Calculated properties

Within RPBE//r2SCAN+rVV10, the removal of one surface atom as GaCl3(g) on initially bare GaAs(110), after adsorbing 11.8 Cl per nm² (1.35 nm² cell) (remark: not checked against measurements; a rebuilt layer, which a real surface needn't reach; an upper bound) is found to have an energy cost of removal at the easiest site found, with any ligands abstracted from the surface of -0.02 eV.
Within HSE06 on r2SCAN geometries, interstitial C at the C-core Lomer dislocation of edge character in SiC (silicon carbide) in F-43m, no. 216 (Burgers vector 1/2⟨110⟩, line along ⟨110⟩, glide plane (001), core structure: 5/7 ring, one defect per 12.3 Å of line) (remark: not checked against measurements; the crystal between the cell's cores is strongly sheared) is found to have a +1/0 charge-state transition energy in the bulk crystal, away from the dislocation, referenced to the bulk valence band edge of 1.74 eV.
The (Si$_{\mathrm{Al}}$–O$_{\mathrm{i}}$) defect complex in α-alumina (charge -3, C1 symmetry, further mode above the host's phonon bands: the only one, largest on an O with 4 Al as neighbours) was studied in r2SCAN (remark: may depend on the cell's size and k-points), where its harmonic vibrational frequency equals 912 cm⁻¹.
gaseous TaI5 (name: tantalum pentaiodide) was studied in binary-encounter-Bethe (BEB) theory on G0W0 levels//ωB97X-D3(BJ) (remark: not checked against measurements), where its peak total electron-impact ionisation cross-section equals 33.6 Å² and its electron impact energy at maximum σ$_{ion}$ equals 52 eV.
The (Ti$_{\mathrm{Si}}$–H$_{\mathrm{i}}$) defect complex in β-silicon nitride (in its lowest form at each charge) was studied in r2SCAN (remark: not checked against measurements), where its relaxation volume of the defect with charge 0 equals 10.3 Å^3.
The (B$_{\mathrm{Ga}}$–N$_{\mathrm{i}}$) defect complex in wurtzite gallium nitride (charge +3, Cs symmetry, local vibrational mode: the 11th highest of 13, in a phonon gap) was studied in r2SCAN, where its fractional contribution to the kinetic energy of the mode from one nitrogen atom located 1.45 Å from the defect boron equals 0.03.
The band of the Hf-O stretch of O bonded to Hf and Mo (mixed with the antisymmetric Hf-O stretch of O bonded to three Hf and Mo; Mo-O stretch of O bonded to three Hf and Mo; one mode per cell) at the reacting site before the step O-H* + O-MoO2Cl* → (O)2MoO2* + HCl (earlier: MoO2Cl2 binds at O-H and loses Cl as HCl) on hydroxylated monoclinic HfO$_2$(-111) with terminal and bridging OH densities of 2.3 and 2.3 nm⁻² respectively (1.3 nm² cell) was studied in PBEsol (remark: not checked against measurements; other bonds also changed, which the equation doesn't show), where its integrated IR absorption intensity per cell, polarised along the surface normal equals 3.0 km/mol.
the reaction Ir(MeCp)(cod)* → Ir(cyclo[CCH2CH2CHCHCH2CH2CH])(MeCp)* + H* on Ir(211) precovered with 5.5 H per nm² (1.82 nm² cell, cod: 1,5-cyclooctadiene) was studied in rev-vdW-DF2 (remark: this method missed its lab check on clean surfaces' barriers; an adsorbate's ring lies on the surface, and has nearly left its metal; the barrier may be far too high, as the path may not begin at the reactant's lowest pose), where its transition-state energy relative to the adsorbed reactant equals 0.64 eV.
Within r2SCAN on r2SCAN+rVV10 geometries, a C atom (bonded to H and 2 C; one of 3 alike) of intact adsorbed pyridine on a-Ta$_2$O$_5$ (4.7 OH/nm²) (coverage 0.79 per nm²) (remark: one small patch, and a learned potential made the glass; the surface is metastable, as it has a lower form) is found to have a Bader charge on C in the ground state of 0.04 e, a Bader atomic charge q(C) in the core-hole final state, hole charge counted of -1.23 e, a gain in QTAIM electron population of the adsorbate due to the core hole (exaggerates the charge transfer) of 0.12 and a spread of the C 1s initial-state shifts across like atoms (highest minus lowest) of 0.40 eV.
Ti–O bond cleavage in Ti(OH)$_3$-OTi(OH)$_3$ (a cluster model of TiO$_2$) by H$_3$PO$_4$ in aqueous solution (no further explicit waters, etchant at 1 mol/L, an alternative to the lowest path found, a path on which the metal first binds the new group) was studied in ωB97M-V/SMD//B3LYP-D4 (remark: this method missed its lab check; the metal has fewer neighbors than in many solids, so may react far more easily than its film; the metal may hold too few waters; ωB97M-V's barriers on metals are below measured ones; forms with a further bridge, which can be much lower, were left out), where its Gibbs free energy barrier at 25 °C (largest rise from the reactants or any preceding minimum) equals 60.8 kJ mol⁻¹.
An O atom (bonded to 2 Hf at 1.93 to 1.98 Å with an angle of 109°; 3.0 Å from the defect's centre; 1.2 Å into the amorphous HfO2 from the interface) at an O dangling bond (backed by one Hf) with Cl in place of the O (charge 0; 1.2 Å into the amorphous HfO2 from the interface) in a stack of 1L WSe$_2$ covered by amorphous HfO$_2$ was studied in HSE06 ΔSCF on HSE06+D3(BJ) geometries (remark: atoms' shifts narrowly missed their lab check; one small model of the interface), where its O 1s core-electron binding energy shift (ΔCEBE), zeroed at the interior average of the amorphous HfO$_2$ film without the defect equals -0.97 eV.
An O atom (bonded to 2 In, 1 Ga and 1 Zn; 3.34 Å from the defect) at an O vacancy (charge +2; the missing O was bonded to 2 In and 1 Ga; nearest metals Ga at 2.1 Å, In at 2.4 Å, In at 2.4 Å, In at 3.5 Å and Ga at 3.7 Å) in amorphous mixed oxide of indium, gallium and zinc in the atomic proportions 3:2:1 was studied in LAK on r2SCAN geometries (remark: such values missed their lab check; a learned potential made the glass), where its ¹⁷O quadrupolar coupling constant C_Q equals 3.17 MHz.
Within r2SCAN, a Zn atom (neighbours O at 1.90, 1.92, 2.00 and 2.13 Å; nearest metal Zn at 2.78 Å; 2.34 Å from the defect) at an O vacancy (charge +2; the missing O was bonded to 1 Ga and 2 Zn; nearest metals Zn at 2.3 Å, Zn at 2.4 Å, Ga at 2.5 Å, Zn at 2.9 Å and Ga at 3.0 Å) in amorphous mixed oxide of indium, gallium and zinc in the atomic proportions 1:3:6 (remark: not checked against measurements; a learned potential made the glass; without the cell's charged background, about 0.2 eV higher per unit of positive charge; with the core hole its sign may differ) is found to have an initial-state Zn 1s core-level binding energy shift relative to the Zn average in the defect-free film of 0.87 eV and a Zn 1s binding energy shift in the initial-state approximation, relative to the same atom without the defect of 0.78 eV.
Within a mean-field microkinetic model on RPBE//rev-vdW-DF2 (worse than guessing on published processes), thermal ALD of ZrAl3 on Al-terminated D023-ZrAl3(110) from ZrF4, then Al(C2H5)3 (doses: 10 Pa for 2 s then 100 Pa for 10 s, with 5 s purges) (remark: this model missed its lab check; growth; the amount may depend on the film's assumed reach; the co-reactant alone keeps depositing its own metal) is found to have a net Al deposition per ALD cycle at 400 °C of 3.6 atoms/nm² and a net Zr deposition per ALD cycle at 400 °C of 1.2 atoms/nm².
A freestanding 0.79-nm-thick (100)-oriented thin film of PtAl$_2$ (platinum dialuminide) in Fm-3m, no. 225 (5 atomic layers, both faces Al-terminated, 300 K, current along [011]) was studied in r2SCAN (remark: not checked against measurements), where its Sharvin conductance per unit width equals 7.41 G₀/nm, its ballistic conductance per unit cross-sectional area equals 0.730 ×10¹⁵ S/m², its ratio of ballistic conductance per cross-sectional area to that of the bulk equals 0.820 and its conductivity ratio σ/σ$_{bulk}$ assuming equal, constant relaxation times equals 0.768.
The reaction S-H* + WF6 → S-WF5* + HF (first ligand exchange) on zinc-blende ZnS(110) with 1 ML H$_2$S relative to surface Zn, 1/3 ML of it dissociated into SH and H (1.22 nm² cell) was studied in RPBE//r2SCAN+rVV10 (remark: r2SCAN+rVV10 missed its lab check on barriers; the reference surface relaxed to a lower form), where its activation energy with respect to the adsorbed reactant equals 0.91 eV, its apparent activation energy (TS relative to the separated reactants) equals 1.58 eV, its backward barrier from the adsorbed products equals 1.09 eV and its energetic span of the reaction path, desorption included (largest rise from any state to a later one) equals 1.58 eV.